Simulation summary

Compound & System & Functional & Remark & Result \\
\hline
amorphous InGaZnO4 of low density (4.75 g/cm³) & O atom (bonded to 1 In and 2 Ga at 1.85 to 2.15 Å), defect-free, quenched sample 5 & r2SCAN & such values missed their lab check; a learned potential made the glass & oxygen-17 quadrupolar coupling C_Q 5.31 MHz; quadrupolar asymmetry 0.31 \\
amorphous 2:1:1 indium-gallium-zinc oxide & O atom (bonded to 3 In and 1 Zn at 1.98 to 2.48 Å), defect-free, quenched sample 3 & r2SCAN & such values missed their lab check; a learned potential made the glass; the sign means little, as η is near 1 & oxygen-17 quadrupolar coupling C_Q -0.99 MHz; quadrupolar asymmetry 0.99 \\
a-InGaO (In:Ga = 1:1) & O atom (bonded to 2 In and 1 Ga; 2.73 Å from the defect) at interstitial H (charge -1; as H on metal; nearest metals In at 1.9 Å, In at 2.0 Å, Ga at 2.6 Å, In at 2.9 Å and Ga at 3.4 Å) & LAK on r2SCAN geometries & such values missed their lab check; a learned potential made the glass; usually not the lowest form at this charge; includes a lasting rearrangement of the glass & oxygen-17 quadrupolar coupling C_Q 4.02 MHz \\
amorphous In-Ga-Zn oxide (In:Ga:Zn = 2:3:1) & O atom (bonded to 1 In, 2 Ga and 1 Zn; 3.45 Å from the defect) at interstitial H (charge +1; as a hydroxyl; nearest metals Ga at 2.4 Å, Zn at 2.8 Å, In at 2.8 Å, In at 3.4 Å and In at 3.5 Å) & r2SCAN & such values missed their lab check; a learned potential made the glass & oxygen-17 quadrupolar coupling C_Q -2.22 MHz; quadrupolar asymmetry 0.84 \\